- InGaZnO4 in P2/m, vacancy-N pair (V_O–N_O), alloy with ordered site occupancy: HSE06 total magnetic moment in charge state +2 1 μ_B, total magnetic moment in charge state +1 0 μ_B, total magnetic moment in charge state -1 0 μ_B
- SiO2 in P3221, diffusion of O-site N via O vacancies, α-quartz, q = -1: HSE06 (remark: At the highest saddle the closed shell isn't the lowest electronic state) migration energy barrier along the [0 0 1] direction 5.11 eV, highest saddle-point energy for solute jumps 4.64 eV
- Ba13Sn8Si6As22 in I-42m, H in an interstitial position, under the most favorable growth conditions for the defect: r²SCAN+rVV10 with HSE06 band edges defect formation energy with EF halfway between the VBM and CBM 1.07 eV
- CsAgHfTe3 in P21/m, substitutional Sr on the Ag site, under the most favorable growth conditions for the defect: r²SCAN+rVV10 with HSE06 band edges E_form at the VBM (q = +1) 1.86 eV, E_form at the VBM (q = 0) 2.59 eV
- CuBe2GaTe4 in I-42m, neutral Ga vacancy, Ga-rich: r²SCAN+rVV10 defect formation energy (no ionic relaxation) 2.73 eV
- NaYRuH6 in F-43m, Zr on Y's site: HSE06 E(+/0) - E_VBM 3.70 eV, E_CBM - E(+/0) 0.25 eV
- KNa2P3O9 in P-1, Na interstitial, under the most favorable growth conditions for the defect: r²SCAN with HSE06 band edges E_form at the VBM (q = +1) -2.68 eV
- anti-K2NiF4-type Ca4P2O, (001)-oriented surface, terminated by Ca over P, from the bulk band edges: HSE06 valence band maximum below the vacuum level 3.88 eV
- CaGa2P2 in P63/mmc, Ca vacancy, under the most favorable growth conditions for the defect: r²SCAN with HSE06 band edges (remark: further charges may be stable) defect formation energy with EF halfway between the VBM and CBM -0.04 eV
- BeGeP2 in I-42d, substitutional Co on the Ge site: r²SCAN with HSE06 band edges E(+/0) - E_VBM 0.22 eV, E_CBM - E(+/0) 1.40 eV, E(0/−) - E_VBM 0.66 eV, E_CBM - E(0/−) 0.96 eV, E(−/2−) - E_VBM 1.16 eV, E_CBM - E(−/2−) 0.46 eV
- Sr0.5Ba1.5Ti6O13 in C2/m, statistically disordered mixed crystal: HSE06 theoretical energy gap 1.38 eV
- Re3S4Br in P21/c, (001)-oriented surface, terminated by S over ReS2: r2SCAN theoretical energy gap at the surface 1.44 eV